Calculated properties

PBE+D3(BJ) run on tetragonal CsO2 in I4/mmm finished: density of states within about 0.2 eV of the Fermi level = 2.121 states/eV per atom, mean Fermi velocity = 0.958 10⁵ m/s
PBE+D3 run on ordered Mg₀.₅Zn₀.₅O(110) in P4/mmm, #123, film thickness 6.4 Å finished: electron affinity = 3.37 eV
GGA-PBEsol run on GeSiW in I4mm, #107 finished: lattice constant a = 3.256 Å, lattice constant c = 7.997 Å, density = 11.15 g/cm³, mean distance to the nearest neighbour = 2.621 Å, mean distance from W to its 10 nearest neighbours = 2.657 Å
GGA-PBEsol run on CoFe(110) in Pm3̄m, #221, film thickness 7.9 Å finished: mean distance to the nearest neighbour = 2.378 Å, distance between the film's outermost nuclei = 5.992 Å, shortest distance between two atoms = 2.332 Å
DFT-LDA run on CaCrF₄ in I4/mcm, #140, O_F defect, 1 of 16 replaced finished: calculated widest gap near the Fermi level = 0.698 eV, calculated gap between filled and empty levels = 0.698 eV
r²SCAN run on Au₃CoCu₂Sn₆(101̄0) in P3̄m1, #164, film thickness 3.6 Å finished: calculated band gap = 0.00 eV
GGA-PBE run on AgC₄Li₃Mg₂O₁₂ in P1, #1 (remark: doubtful: it includes the strain energy of another functional's geometry) finished: energy of mixing from Ag2MgC2O6 and Li2MgC2O6 in the R-3 structure = 17.99 meV/atom
GGA-PBE run on AlO₃Sc(112̄0) in R3c, #161, film thickness 10.2 Å finished: mean distance to the nearest neighbour = 1.898 Å, distance between the film's outermost nuclei = 9.309 Å, shortest distance between two atoms = 1.808 Å
r²SCAN run on C₂HfSi in P3m1, #156 (remark: doubtful: it includes the strain energy of another functional's geometry) finished: formation energy = -0.20 eV/atom
r2SCAN+D3(BJ)-ATM run on h-Al₂Ti(100), film thickness 5.9 Å finished: calculated band gap = 0.00 eV
HSE06@PBE run on ordered Si₁.₅Ge₀.₅CO₂ in C2, #5, sheet, layer count 1 (remark: doubtful) finished: electron affinity = 3.95 eV
GGA-PBE run on Al₅As₃InP₂Sb in P1, #1 finished: electron effective mass = 0.14 m_e
DFT-LDA run on Hf₂Si(100) in I4/mcm, #140, film thickness 9.7 Å finished: density of states within about 0.2 eV of the Fermi level = 0.703 states/eV per atom
r²SCAN run on Nb2WTa2 in Fmm2 finished: density of states within about 0.4 eV of the Fermi level = 1.045 states/eV per atom
EAM (force field) run on AgAu₂Pd(112̄0) in P6̄m2, #187, film thickness 7.2 Å finished: surface energy = 1.27 J/m2
GGA-PBE run on delafossite CuO₂Pr(112̄0), film thickness 3.7 Å finished: magnetic moment = 0.50 μB/atom